rigid-ion Morse (force field) gives Mg2ZnO3 (space group C2/m) (-1% biaxial strain in the (001) plane) a cell volume per atom of 9.2 Å3/atom.
B3LYP predicts that Ba2ZrTiO6 (space group Fm-3m) (+0.5% biaxial strain in the (001) plane) has a theoretical min. direct gap of 4.194 eV.